DFT results

[Sr(C$_6$H$_4$O$_2$)(H$_2$O)$_6$] (solvent: water), distorted dodecahedral, singlet, ligand bound by 2 phenolic O; ligand, in any protonation state: catecholate by B3LYP-D4/C-PCM with no outer waters => shortest bond length from Sr to the ligand's phenolic O 2.494 Å, longest bond length from Sr to the ligand's phenolic O 2.645 Å, shortest strontium–water bond length 2.577 Å, longest Sr–OH2 bond length 2.718 Å